aqueous [B(H2PO4)2(OH)(H2O)] (tetrahedral, singlet, ligand bound by 2 phosphoryl O, protonated at phosphoryl O ×4; ligand, in any protonation state: phosphate) was studied in ωB97M-V/SMD//B3LYP-D4 with no outer waters, where its HOMO level equals -11.376 eV, its lowest unoccupied MO energy (orbital may be spatially diffuse) equals 0.569 eV, its Gibbs energy of solvation in a continuum solvent equals -123.5 kJ mol⁻¹ and its μ equals 10.01 D.
Within ωB97M-V//r2SCAN+rVV10, the ligand transfer F* + Al(CH3)3 → CH3* + AlF(CH3)2, which hands CH3 to a top Ga atom (originally bonded to 3 F and 2 O) on fluorinated beta-Ga2O3(010), 11.6 F/nm² (A = 1.37 nm² per surface cell) (remark: r2SCAN+rVV10 missed its lab check on barriers; a bond has opened before the start, over an unknown barrier; a more strongly bound state lies off this path; the saddle may be that of another motion; the surface is metastable, as it has a lower form) is found to have an overall barrier including desorption (largest rise from any state to a later one) of 1.73 eV.
Within DD-PBE0 on HSE06 geometries, Ge on In's site next to Mg on In's site in bixbyite In2O3 (Ia-3) (charge +1, spin 1/2, on the In site with 6 O at a mean 2.18 Å and the In site with 6 O at a mean 2.19 Å, about C1 symmetry, nucleus: Ge with 6 O at 1.91 to 1.98 Å, part of the defect, 5.12 Å from the atom with the most spin) (remark: a lower, rearranged state exists; the isotropic part lacks core polarization) is found to have an isotropic ⁷³Ge hyperfine constant of 0.21 MHz and a ⁷³Ge axial hyperfine parameter b (defined by A∥ = a + 2b) of -0.02 MHz.
Li substituting for In in ZB InP (charge state -2) was studied in PBEsol (partly with r2SCAN force constants) + T-matrix (remark: not checked against measurements; the defect's scattering is probably a little low; a charged defect's resonance can depend on the cell's size; the change in the bonds probably reaches beyond the atoms calculated), where its minimum resonant phonon-scattering frequency, sharp or broad, from the phase shifts δ(ω) equals 2.8 THz.
Be substituting for Al in AlGaSb2 (P-4m2) (ordered alloy, elemental reference states for all atomic chemical potentials) was studied in r2SCAN+rVV10 with HSE06 band edges (remark: not checked against measurements), where its formation energy (EF = Eg/2) equals 0.60 eV and its stable charge state q at midgap EF equals -1 e.
Within r2SCAN on r2SCAN+rVV10 geometries, a C atom (bonded to 3 H and Si; one of 3 alike) of intact adsorbed SiHMe3 on F/a-Al2O3 at 7.2 F atoms nm⁻² (areal coverage of 0.90 per square nanometer) (remark: one small patch, and a learned potential made the glass; the surface is metastable, as it has a lower form) is found to have a Q_Bader of C (ground state) of -0.74 e, a C Bader charge (core-hole state, incl. hole charge) of -1.40 e, a ΔN_Bader of the adsorbate (core-hole state minus ground state, overestimates charge transfer) of 0.06 and a range of initial-state C 1s core-level shifts among like atoms (max − min) of 0.25 eV.
a near-interface Si vacancy in SiO2/Si0.75Ge0.25(001) with the Si0.75Ge0.25 strained to match Si (7.8 Å from interface 1 on the Si0.75Ge0.25 side, at a site with 1 Ge and 3 Si nearest neighbours) was studied in HSE06 hybrid DFT (remark: one site in one model), where its total spin moment in charge state -2 equals 0.00 μ_B and its shortest distance between neighbouring atoms across the vacancy, Si-Ge, charge state -2 equals 2.59 Å.
Within harmonic transition-state theory on RPBE//rev-vdW-DF2, the reaction Co(CH2CHCH2)(CO)3* + H* → Co(CO)3* + CH3CHCH2* on Co/Si-terminated CoSi(100) precovered with 15.4 H per nm² (1.56 nm² cell) (remark: an adsorbed state may be short-lived; the barrier may be too low, as DFT didn't follow the whole path; only an estimate, as no saddle converged; may be too fast, as any rise to the separated fragments isn't counted; further bonds break past the saddle) is found to have a lg(kf/s⁻¹) at 200 °C, site-normalised, unit coverages of 8.3, a lg(kf/s⁻¹) at 300 °C, site-normalised, unit coverages of 9.5 and a lg(kf/s⁻¹) at 400 °C, site-normalised, unit coverages of 10.4.
hydrolytic cleavage of the Si-O linkage of Si(CH2CH2CF3)(OH)2-OSiH3 by water, assisted by H3PO4(aq) (cluster model, low-k film or silane monolayer) (3 additional explicit water molecules, 1 M etchant, associative mechanism) was studied in LC-ωPBE-D3(BJ)/SMD//B3LYP-D4 (remark: this method missed its lab check), where its Gibbs free energy of association of the separated reactants into the reactant complex at 25 °C equals 34.3 kJ mol⁻¹, its free energy of intermediate 1 (adduct) at 25 °C with respect to the separated reactants equals 75.5 kJ mol⁻¹, its ΔG(IM2) relative to isolated reactants (adduct, T = 25 °C) equals 94.7 kJ mol⁻¹, its free energy of the third transition state (Si-O bond breaking with hydrogen transfer) with respect to the isolated reactants at 25 °C equals 94.3 kJ mol⁻¹ and its Gibbs free energy change from the separated reactants to the product complex at 25 °C equals 51.0 kJ mol⁻¹.
The Ni-Cl complex formed by replacing two Cu atoms with one Ni and one Cl in Cu (Fm-3m) (separated by 3.72 Å, their lattice sites by 3.57 Å, 4 host atoms adjacent to both, 108-site supercell) was studied in r2SCAN meta-GGA, where its shortest Cl-Cu interatomic distance equals 2.55 Å and its displacement of Cl from the ideal lattice site equals 0.12 Å.
Within r2SCAN meta-GGA, an In atom (bonded to 5 O; to 6 O without the defect; 3.41 Å from the defect) at an O vacancy holding one H (charge -1; as H on metal; the missing O was bonded to 1 In and 2 Ga; nearest metals Ga at 1.7 Å, Ga at 2.1 Å, Ga at 2.5 Å, In at 3.2 Å and In at 3.4 Å) in amorphous 1:2:1 indium-gallium-zinc oxide (remark: such values missed their lab check, which had only other elements; a learned potential made the glass; metals trap two of the electrons, and in HSE06 such forms are almost never as stable as charge +1; includes a lasting rearrangement of the glass) is found to have a ¹¹⁵In nuclear quadrupole coupling constant (C_Q) of 255 MHz and an asymmetry parameter of the nuclear quadrupole interaction of 0.53.
An O atom (bonded to 3 In and 1 Zn; to 3 In without the defect; 3.33 Å from the defect) at interstitial H (charge -1; as H on metal; nearest metals Zn at 1.6 Å, Ga at 1.7 Å, Ga at 3.2 Å, Ga at 3.5 Å and Zn at 3.6 Å) in amorphous 2:3:1 indium-gallium-zinc oxide was studied in r2SCAN meta-GGA (remark: such values missed their lab check; a learned potential made the glass; usually not the lowest form at this charge), where its ¹⁷O quadrupolar coupling constant C_Q equals 1.48 MHz and its asymmetry parameter of the nuclear quadrupole interaction equals 0.60.